First-principles data

With r2SCAN meta-GGA, we obtain for polar orthorhombic HfO₂ (Pca2₁) (temperature: 300, grain: 1) a lattice contribution to the c-axis thermal conductivity at 300 K from Boltzmann transport theory at the r2SCAN level of 12.35 W/m·K. Measurements on HfO2 (monoclinic, P21/c) find a thermal conductivity of 1.14 W/(m K).
Calculations on tetragonal Ag₂MgSiTe₄ (I-4) (temperature: 300) with r2SCAN meta-GGA yield a lattice contribution to the c-axis thermal conductivity at 300 K from Boltzmann transport theory at the r2SCAN level of 1.02 W/m·K.
Calculations on trigonal CaBeO₂ (P3₁21) (temperature: 300, grain: 1) with r2SCAN meta-GGA yield a lattice contribution to the c-axis thermal conductivity at 300 K from Boltzmann transport theory at the r2SCAN level of 10.57 W/m·K.
With r2SCAN meta-GGA, we obtain for defect chalcopyrite CdGa₂Te₄ (I-4) (temperature: 300) a lattice contribution to the c-axis thermal conductivity at 300 K from Boltzmann transport theory at the r2SCAN level of 3.96 W/m·K.
With r2SCAN meta-GGA, we obtain for monoclinic Rb₂GeS₃ (C2/m) (temperature: 300) a lattice contribution to the c-axis thermal conductivity at 300 K from Boltzmann transport theory at the r2SCAN level of 0.43 W/m·K.
Calculations on triclinic Cu₂ZnSiSe₂S₂ (P1) (temperature: 300) with r2SCAN meta-GGA yield a lattice contribution to the c-axis thermal conductivity at 300 K from Boltzmann transport theory at the r2SCAN level of 5.19 W/m·K.
With r2SCAN meta-GGA, we obtain for MgZn3O4 (Pmn21) (temperature: 300) a lattice contribution to the c-axis thermal conductivity at 300 K from Boltzmann transport theory at the r2SCAN level of 30.35 W/m·K.
With r2SCAN meta-GGA, we obtain for Hf2ZrN4 (C2/m) (temperature: 300) a lattice contribution to the c-axis thermal conductivity at 300 K from Boltzmann transport theory at the r2SCAN level of 10.88 W/m·K.
Calculations on orthorhombic SrZn₂O₃ (Cmc2₁) (temperature: 300) with r2SCAN meta-GGA yield a lattice contribution to the c-axis thermal conductivity at 300 K from Boltzmann transport theory at the r2SCAN level of 5.28 W/m·K.
With r²SCAN+rVV10, we obtain for MgCdZn2Te4 (I-4) (temperature: 300) a lattice contribution to the c-axis thermal conductivity at 300 K from Boltzmann transport theory at the r2SCAN level of 6.56 W/m·K.
With r2SCAN meta-GGA, we obtain for AgMg2GaTe4 (I-4) (temperature: 300) a lattice contribution to the c-axis thermal conductivity at 300 K from Boltzmann transport theory at the r2SCAN level of 2.68 W/m·K.
Calculations on tetragonal GaAl₄Sb₅ (I-4) (temperature: 300) with r2SCAN meta-GGA yield a lattice contribution to the c-axis thermal conductivity at 300 K from Boltzmann transport theory at the r2SCAN level of 39.27 W/m·K.
Calculations on trigonal Lu₂O₂(CN₂) (P-3m1) (temperature: 300) with r2SCAN meta-GGA yield a lattice contribution to the c-axis thermal conductivity at 300 K from Boltzmann transport theory at the r2SCAN level of 5.12 W/m·K.
Calculations on orthorhombic CdInSbTe (Pmn2₁) (temperature: 300) with r²SCAN+rVV10 yield a lattice contribution to the c-axis thermal conductivity at 300 K from Boltzmann transport theory at the r2SCAN level of 4.83 W/m·K.
With r²SCAN+rVV10, we obtain for tetragonal ZnBe₃Te₄ (I-42m) (temperature: 300) a lattice contribution to the c-axis thermal conductivity at 300 K from Boltzmann transport theory at the r2SCAN level of 21.24 W/m·K.
Calculations on trigonal GaAl₂P₃ (P3m1) (temperature: 300) with r²SCAN+rVV10 yield a lattice contribution to the c-axis thermal conductivity at 300 K from Boltzmann transport theory at the r2SCAN level of 37.64 W/m·K.